Calculated properties

We ran HSE06 on a chlorine-for-phosphorus substitution in zinc blende gallium(III) phosphide [F4̄3m, cubic] (charge-neutral defect, Cl displaced from the lattice site after relaxation) (remark: rough, as an atom is too loosely held to be harmonic) and found that its Cl–Ga stretching force constant for the 2 nearest Ga atoms among the neighbors of Cl and of its initial site is 2.5 eV/Å² and its Cl–Ga bond-stretching force constant (3rd to 4th closest Ga atoms among the neighbours of Cl and of its original site) is 1.0 eV/Å².